When triclinic Na2InNpCl8 in P-1, No. 2 is calculated with r²SCAN+rVV10, the volume is 26.5 Å³/atom.